Simulation summary

Task: estimate the r²SCAN+rVV10 result for an m-ZrO2 (-111) slab in vacuum (P21/c, 8 cation layers) (bare surfaces) (remark: not checked against measurements).
Answer: mean effective coordination number CN_eff for cation plane 1 from the top surface and its counterpart from the bottom surface 5.8, mean effective coordination number CN_eff for cation plane 2 from the top surface and its counterpart from the bottom surface 6.8, mean effective coordination number CN_eff for cation plane 3 from the top surface and its counterpart from the bottom surface 6.7 and mean effective coordination number CN_eff for cation plane 4 from the top surface and its counterpart from the bottom surface 6.7

Q: What does r²SCAN+rVV10 give for a Pca2_1 HfO2 (001) slab in vacuum (8 cation layers) (polarization along c, 1 F⁻ adsorbed on the positive surface and 1 O replaced by F on the negative surface per 26 Å² cell) (remark: not checked against measurements)?
A: The effective coordination number (ECN) in cation layer 1, counting from the positively polarised face is 5.5, the effective coordination number (ECN) in cation layer 2, counting from the positively polarised face is 6.9, the effective coordination number (ECN) in cation layer 3, counting from the positively polarised face is 6.8, the effective coordination number (ECN) in cation layer 4, counting from the positively polarised face is 6.8, the effective coordination number (ECN) in cation layer 5, counting from the positively polarised face is 6.8 and the effective coordination number (ECN) in cation layer 6, counting from the positively polarised face is 6.8.

Task: estimate the r²SCAN+rVV10 result for a free-standing (-111) film of 5 cation layers cut from monoclinic (P21/c) Hf0.5Zr0.5O2 (Hf and Zr in alternate planes, with 4 × (O replaced by NH) on each face per 44 Å² cell) (remark: not checked against measurements; sensitive to the arrangement of H).
Answer: ECN of cation layer 1 from the higher-vacuum-level face 6.0, ECN of cation layer 2 from the higher-vacuum-level face 6.8, ECN of cation layer 3 from the higher-vacuum-level face 6.7, ECN of cation layer 4 from the higher-vacuum-level face 6.8 and ECN of cation layer 5 from the higher-vacuum-level face 5.9